Simulation summary

| Compound | Symmetry | Case | Functional | Remark | Result |
|---|---|---|---|---|---|
| adsorbate-free hexagonal La2O3(0001) surface | - | reaction La* + 3 HCl(g) + 2 NH3(g) → La vacancy holding 3 H + LaCl3(NH3)2(g) at a top La atom (originally bonded to 6 O), surface area of 1.20 nm² per cell | r2SCAN+rVV10 | not checked against measurements | overall reaction energy, normalized per atom removed -3.31 eV |
| In2O3 in the amorphous phase | - | In atom (with a share of the trapped electrons; neighbours O at 2.11, 2.12, 2.15 and 2.35 Å; nearest metal In at 3.05 Å; 4.42 Å from the defect) at interstitial H (charge -1; as a hydroxyl; nearest metals In at 2.6 Å, In at 2.7 Å, In at 2.8 Å, In at 2.8 Å and In at 2.9 Å) | LAK on r2SCAN geometries | such values missed their lab check, which had only other elements; a learned potential made the glass; metals trap two of the electrons, and in HSE06 such forms are almost never as stable as charge +1; includes a lasting rearrangement of the glass | indium-115 quadrupolar coupling C_Q -224 MHz; electric-field-gradient (EFG) asymmetry η 0.55 |
| amorphous Ga-Zn oxide (Ga:Zn = 5:1) | - | Ga atom (bonded to 5 O at 1.88 to 1.99 Å), defect-free, quenched sample 6 | r2SCAN with semicore states | such values missed their lab check; a learned potential made the glass | ⁷¹Ga C_Q 16.7 MHz |
| reaction MoCp(CO)2(NO)* → Mo(cyclo[CCHCHCHCH])(CO)2(NO)* + H* on Mo(321) precovered with 10.8 NH per nm² | - | in-plane cell area 1.67 nm² | r2SCAN+rVV10//rev-vdW-DF2 | the same calculation in rev-vdW-DF2 missed its lab check on clean surfaces' barriers; the barrier may be far too high, as the path may not begin at the reactant's lowest pose | apparent activation barrier, referenced to the gas-phase reactant -0.85 eV |
| 2H-WSe2 (space group P63/mmc) with Br replacing 1.56% of the Se atoms (5.0×10²⁰ cm⁻³) | - | bulk layered structure, periodically repeated neutral impurities, r2SCAN+rVV10 lattice of the pure host, spin-orbit coupling not included | r2SCAN on r2SCAN+rVV10 geometries | the same calculation in HSE06 missed its lab check | calculated carrier-induced bandgap shift at matched electron density (undoped host, uniform neutralising background) -0.002 eV; optical effective mass m*_opt of the dopant-free host with as many extra electrons and a uniform neutralizing background 0.561 m_e; intraband plasma frequency of the pure host at equal electron doping with a homogeneous neutralizing background 1.11 eV |
| lone Cr adatom at a step of Cu(100) whose edge runs along a close-packed row | - | - | RPBE | - | E(step foot) − E(terrace) -0.434 eV |
| amorphous In-Ga-Zn oxide (In:Ga:Zn = 2:1:3) | - | In atom (bonded to 5 O; 3.37 Å from the defect) at interstitial H (charge -1; as a hydroxyl; nearest metals Zn at 2.5 Å, Zn at 2.5 Å, In at 2.7 Å, Ga at 2.7 Å and Zn at 3.2 Å) | HSE06 on r2SCAN geometries | such values missed their lab check, which had only other elements; a learned potential made the glass; it may ionize in a larger cell; metals trap two of the electrons, and in HSE06 such forms are almost never as stable as charge +1 | indium-115 quadrupolar coupling C_Q 223 MHz |
| thermal ALD cycle CoH(PF3)4 → purge → SiH3Cl → purge for CoSi2 on the Co/Si-terminated (110) surface of CoSi2 | - | doses: 10 Pa for 2 s then 100 Pa for 10 s, with 5 s purges | a mean-field microkinetic model on optB88-vdW//rev-vdW-DF2 (worse than guessing on published processes) | this model missed its lab check; growth from the precursor alone may be false; some by-products' volatility is assumed; saturation is unsure, as dense layers rebuild the surface; no growth of CoSi2, with solid SiP favoured; that may be false, as this functional puts deposition too far uphill; not yet steady | net Co growth per cycle at 300 °C 0.0086 atoms/nm²; net Si growth per cycle at 300 °C 0.017 atoms/nm² |
| Ga vacancy near the GaAs(110)/HfO2 interface | - | 3.3 Å deep in GaAs at the lower interface 2, GaAs(110)/HfO2, 4 As neighbours | hybrid DFT (HSE06) | one site in one model; the defect moves or rebonds away from this site | net magnetic moment (spin only) in charge state +1 0.00 μB; d(As–As), shortest across the vacancy in the +1 charge state 2.41 Å |
| LaF3(0001) | - | ligand transfer F* + B(CH3)3 → CH3* + BF(CH3)2, which hands CH3 to a top La atom (originally bonded to 9 F), 1.33 nm² cell | RPBE//r2SCAN+rVV10 | r2SCAN+rVV10 missed its lab check on barriers; a higher saddle may lie on the way; a lower path may exist; the barrier may be largely the molecule's release from another site; the saddle covers only a later part of the step | intrinsic barrier from the adsorbed state 1.76 eV; energy of the transition state relative to the isolated reactants 2.23 eV; Ea,overall (largest rise from any state to a later one, incl. desorption) 2.23 eV |
| reaction Mo((CH3)3CN)2(N(CH3)2)2* + H* → Mo((CH3)3CN)2(N(CH3)2)* + HN(CH3)2* on Si-terminated Mo3Si(110) | - | - | harmonic transition-state theory on rev-vdW-DF2 | this method missed its lab check on barriers; a lower path, on which other bonds change too, may exist | 200 °C forward rate constant per site at unit coverages, log10(k/s⁻¹) 1.4; 300 °C forward rate constant per site at unit coverages, log10(k/s⁻¹) 3.7; 400 °C forward rate constant per site at unit coverages, log10(k/s⁻¹) 5.3 |
| monoclinic HfO2 | P21/c | Mg on Hf's site next to Ta on Hf's site, charge 0, spin 1/2, about C1 symmetry, nucleus: O with 2 Hf at 1.99 to 2.06 Å and 1 Mg at 2.01 Å, 2.77 Å from the atom with the most spin | hybrid DFT (HSE06) | this charge is never the stable one | smallest-magnitude principal value of the ¹⁷O hyperfine tensor -1.02 MHz; ¹⁷O HFC principal value Aii (second largest in magnitude) -1.08 MHz; ¹⁷O HFC principal value Aii (greatest in magnitude) -13.6 MHz; A_iso^core(¹⁷O) 3.26 MHz |
| zincblende GaAs | - | Se–vacancy defect pair (Se_{As}–v_{Ga}), charge 0, spin 1, about Cs symmetry, nucleus: As with 3 Ga at 2.44 to 2.46 Å, with the most spin, mean of 2 alike | hybrid DFT (HSE06) | the ground state is unsure; the isotropic part lacks core polarization; in a test radical the isotropic part was over 25% off the all-electron value | ⁷⁵As isotropic hyperfine coupling constant a_iso 186 MHz; axial hyperfine interaction parameter b for ⁷⁵As (where A∥ = a + 2b) 76.3 MHz |
| diffusion of B within the plane of the Σ3 (112)/[1-10] symmetric tilt GB of FCC Rh | - | - | DFT (PBEsol) | the same calculation in r2SCAN missed its lab check | excess energy of B on a substitutional site over the most favorable B configuration there 1.40 eV; energy penalty for interstitial occupancy by B relative to its most stable state there 0.00 eV |
| 4H-SiC | P63mc | Mg on Si's site next to a vacancy of C, 4H polytype, charge -2, on the C site with 4 Si at 1.88 to 1.90 Å and the Si site with 4 C at 1.88 to 1.89 Å, atom: C with 3 Si at 1.81 to 1.82 Å and 1 Mg at 2.10 Å, 2.1 Å from the defect | HSE06 ΔSCF on r2SCAN geometries | such values missed their lab check | C 1s XPS chemical shift vs. the equivalent site in the defect-free crystal -1.97 eV; C 1s core-level binding energy shift relative to the average over C sites in the perfect crystal -2.00 eV |
| β-Si3N4(0001) with 6.0 NH2 and 6.0 NH per nm² | - | band of the bend of NH bonded to two B and Si (mixed with the bend of NH bonded to two Si; the lower in wavenumber of 2 such; one mode per cell) at the reacting site after the step N-H* + B2H6 → N-B2H5* + H2, 1.5 nm² cell | rev-vdW-DF2 | not checked against measurements; the product may have lower forms | out-of-plane IR intensity per cell 7.1 km/mol |